Simulation summary

formula  system  method  remark  result
clean rutile TiO2(110)  ordered monolayer of the phosphonic acid C4H11O3P (R-PO(OH)2 → RPO3H* + H*, R = butyl, H* on a surface anion)  optB88-vdW on rev-vdW-DF2 geometries  not checked against measurements; sensitive to the slab's thickness; a small difference, which magnifies errors; at one density or more, protons moved, so the layer isn't quite the equation's product  ΔE_rxn per additional molecule for a coverage change from 2.61 to 3.49 nm⁻² (exothermic if negative) -2.0 eV
hydroxylated rutile SnO2(110), with 4.7 terminal OH and 4.7 bridging OH per nm²  ordered monolayer of the silanetriol C18H40O3Si (O-H* + R-Si(OH)3 → O-Si(OH)2R* + H2O, R = octadecyl)  rev-vdW-DF2  not checked against measurements; sensitive to the slab's thickness; the silanes aren't cross-linked; a small difference, which magnifies errors  ΔE_rxn per additional molecule for a coverage change from 3.11 to 4.66 nm⁻² (exothermic if negative) -1.3 eV
bare (10-10) surface of AlN  ordered monolayer of the thiol C6H6S (R-SH → RS* + H*, R = phenyl, H* on a surface anion)  rev-vdW-DF2  not checked against measurements; a small difference, which magnifies errors  ΔE_rxn per additional molecule for a coverage change from 2.59 to 3.24 nm⁻² (exothermic if negative) -2.8 eV; ΔE_rxn per additional molecule for a coverage change from 3.24 to 4.32 nm⁻² (exothermic if negative) -2.7 eV
clean rutile GeO2(110)  ordered monolayer of the carboxylic acid C13H26O2 (R-COOH → RCOO* + H*, R = dodecyl, H* on a surface anion)  optB88-vdW on rev-vdW-DF2 geometries  not checked against measurements; sensitive to the slab's thickness; a small difference, which magnifies errors; at one density or more, protons moved, so the layer isn't quite the equation's product  ΔE_rxn per additional molecule for a coverage change from 3.74 to 4.20 nm⁻² (exothermic if negative) -1.6 eV
bare tetragonal SrTiO3(001), SrO-ended  ordered monolayer of the carboxylic acid C11H5F17O2 (R-COOH → RCOO* + H*, R = 1H,1H,2H,2H-perfluorodecyl, H* on a surface anion)  r2SCAN+rVV10 on rev-vdW-DF2 geometries  not checked against measurements; a small difference, which magnifies errors  ΔE_rxn per additional molecule for a coverage change from 1.65 to 2.20 nm⁻² (exothermic if negative) -2.5 eV; ΔE_rxn per additional molecule for a coverage change from 2.20 to 3.30 nm⁻² (exothermic if negative) -3.2 eV